First-principles data

At the PBE0-D3(BJ) level, gaseous GaH2(NiPr2) shows a Ga-H bond length (central atom to ligand) of 1.546 Å, a Ga-N bond length (central atom to ligand) of 1.814 Å, an intrinsic atomic orbital partial charge on the central gallium of 0.53 e and a QTAIM charge on the central Ga of 1.28 e.
According to ωB97X-D3(BJ), gaseous GaH2(OEt) (name: ethoxodihydridogallium) has a gallium–hydrogen distance (centre to ligand) of 1.562 Å, a r(Ga-O) of 1.783 Å, a θ_H-Ga-H of 129 deg, a smallest ∠(H–Ga–O) of 115 deg and a θ_max(H–Ga–O) of 116 deg.